- F/AlN(0001) at θ = 0.75 F per surface Al, C atom (in C2H6Al; bonded to 3 H and Al, and to Al of the surface) of reacted AlMe2Cl (split into C2H6Al (on Al and F) and Cl (on Al)), adsorbed at a surface density of 1.00 × 10¹⁴ per cm²: HSE06 ΔSCF on r2SCAN+rVV10 geometries (remark: not checked against measurements; the slab has an unscreened polarization field; other products may be lower) C 1s core-level shift with respect to C bound to 3 H and Al in gaseous dimethylaluminum chloride 0.54 eV
- hydroxylated monoclinic ZrO₂ (1̄11) facet with 4.5 μ-OH groups per nm², C atom (in C9H24N3Zr; bonded to 3 H and C; one of 3 alike) of the adsorbed product of the step O-H* + Zr(NEtMe)4 → O-Zr(NEtMe)3* + HNEtMe, adsorbed at a surface density of 0.75 × 10¹⁴ per cm²: r2SCAN ΔSCF on r2SCAN+rVV10 geometries (remark: not checked against measurements; the product may have lower forms) core-level C 1s binding-energy shift (relative to C bonded to 3 H and C in gaseous Zr(NEtMe)4) -0.86 eV, initial-state part of the C 1s shift (relative to C bonded to 3 H and C in gaseous Zr(NEtMe)4) 0.22 eV, final-state (screening) part of the C 1s shift (relative to C bonded to 3 H and C in gaseous Zr(NEtMe)4) -1.08 eV
- clean (0001) surface of cobalt, C atom (in CH3In; bonded to 3 H and In) of reacted InMe3 (split into CH3In (on Co) and 2 × CH3 (on Co)), adsorbed at a surface density of 1.19 × 10¹⁴ per cm²: RPBE ΔSCF on r2SCAN+rVV10 geometries (remark: not checked against measurements; other products may be lower; the hole is probably overscreened in this small cell; a charge-transfer final state, so the main line may lie higher) C 1s core-level shift (CLS) referenced to C with 3 H and one In as bonded neighbors in the free TMIn molecule, corrected by adding the work function of the adsorbate-free surface -0.54 eV
- amorphous Al₂O₃ surface at a coverage of 7.2 OH per nm², C atom (bonded to 3 H and C) of intact adsorbed BuOH, adsorbed at a surface density of 0.90 × 10¹⁴ per cm²: HSE06 ΔSCF on r2SCAN+rVV10 geometries (remark: not checked against measurements; one small patch, and a learned potential made the glass; the surface is metastable, as it has a lower form) core-level C 1s binding-energy shift (relative to C bonded to 3 H and C in gaseous BuOH) -0.30 eV
- clean TiN(100) surface, C atom (in C9H24HfN3; bonded to 3 H and N; one of 3 alike) of the adsorbed product of the step Hf(NEtMe)4 → Hf(NEtMe)3* + NEtMe*, adsorbed at a surface density of 0.86 × 10¹⁴ per cm²: RPBE ΔSCF on r2SCAN+rVV10 geometries (remark: not checked against measurements; the product may have lower forms; the hole is probably overscreened in this small cell) core-level C 1s binding-energy shift (relative to C bonded to 3 H and N in gaseous Hf(NEtMe)4, after adding the adsorbate-free surface's work function) -1.42 eV
- (111)-oriented CoSi₂ with a bare surface ending in the atomic planes Si, Co, Si, C atom (bonded to H and 2 C; one of 5 alike) of intact adsorbed MgCp2, adsorbed at a surface density of 0.91 × 10¹⁴ per cm²: PBEsol ΔSCF on r2SCAN+rVV10 geometries (remark: not checked against measurements; partly dissociated, with a bond stretched by over 18%) core-level C 1s binding-energy shift (relative to C bonded to H, 2 C and Mg in gaseous MgCp2, after adding the adsorbate-free surface's work function) -0.71 eV
- unpassivated silicon (100) in the p(2×2) tilted-dimer structure, C atom (bonded to 3 H and N; one of 2 alike) of intact adsorbed HNMe2, adsorbed at a surface density of 0.85 × 10¹⁴ per cm²: HSE06 ΔSCF on r2SCAN+rVV10 geometries (remark: not checked against measurements) core-level C 1s binding-energy shift (relative to C bonded to 3 H and N in gaseous HNMe2) 0.09 eV
- amorphous SiO₂ surface at a coverage of 4.1 OH per nm², C atom (in C8H11O2Si; bonded to H and 2 C; one of 5 alike) of the adsorbed product of the step O-H* + SiPh(OMe)3 → O-SiPh(OMe)2* + MeOH, adsorbed at a surface density of 0.69 × 10¹⁴ per cm²: PBEsol ΔSCF on r2SCAN+rVV10 geometries (remark: not checked against measurements; one small patch, and a learned potential made the glass; the surface is metastable, as it has a lower form; the product may have lower forms) core-level C 1s binding-energy shift (relative to C bonded to H and 2 C in gaseous SiPh(OMe)3, 1.39 and 1.40 Å from its heavy neighbours) -0.33 eV
- bare C54-TiSi2(001), C atom (in C4H10N; bonded to 3 H and C, and to Ti of the surface) of reacted Ta(NtBu)(NEt2)3 (split into C12H29N3Ta (on Si and Ti) and C4H10N (on Si and Ti)), coverage 0.64 per nm²: RPBE ΔSCF on r2SCAN+rVV10 geometries (remark: not checked against measurements; the thin slab distorts; the surface is metastable, as it has a lower form; other products may be lower) core-level C 1s binding-energy shift (relative to C bonded to 3 H and C in gaseous Ta(NtBu)(NEt2)3, 1.53 Å from its heavy neighbour, after adding the adsorbate-free surface's work function) -1.26 eV
- amorphous HfO₂ surface at a coverage of 6.7 OH per nm², C atom (bonded to H and 2 O) of intact adsorbed HCOOH, adsorbed at a surface density of 0.84 × 10¹⁴ per cm²: HSE06 ΔSCF on r2SCAN+rVV10 geometries (remark: not checked against measurements; one small patch, and a learned potential made the glass; at best metastable, as a reacted form is lower; less sure, as electrons probably drifted into a level that the hole pulls down) C 1s core-level shift relative to C bonded to H and 2 O in gas-phase HCOOH -1.71 eV
- clean (110) surface of molybdenum, C atom (bonded to 2 H, C and Si) of intact adsorbed Si(nPr)Cl3, adsorbed at a surface density of 0.89 × 10¹⁴ per cm²: r2SCAN ΔSCF on r2SCAN+rVV10 geometries (remark: not checked against measurements; at best metastable, as a reacted form is lower) core-level C 1s binding-energy shift (relative to C bonded to 2 H, C and Si in gaseous Si(nPr)Cl3, after adding the adsorbate-free surface's work function) -1.11 eV, initial-state part of the C 1s shift (relative to C bonded to 2 H, C and Si in gaseous Si(nPr)Cl3, after adding the adsorbate-free surface's work function) 1.02 eV, final-state (screening) part of the C 1s shift (relative to C bonded to 2 H, C and Si in gaseous Si(nPr)Cl3, after adding the adsorbate-free surface's work function) -2.13 eV
- dimerized (100) surface of Si₀.₅Ge₀.₅ with (2×1) periodicity and one hydrogen atom adsorbed on each dimer atom, C atom (in C2H2F3O2; bonded to H, 2 O and C) of reacted CF3COOH (turned into C2H2F3O2 (with H from the slab, on Si)), adsorbed at a surface density of 0.82 × 10¹⁴ per cm²: r2SCAN ΔSCF on r2SCAN+rVV10 geometries (remark: not checked against measurements; one random arrangement of the alloy; other products may be lower) C 1s BE shift (reference: C attached to C and 2 O in CF₃COOH vapor) -3.18 eV, C 1s chemical shift in the initial-state approximation, referenced to carbon bonded to 2 O and one C in the free CF₃COOH molecule -0.89 eV, final-state contribution to the C 1s core-level shift relative to C bonded to 2 O and C in gas-phase CF₃COOH -2.29 eV